DFT results

TASK gives SO3 (space group P6322) a calculated minimum direct energy gap of 0.212 eV.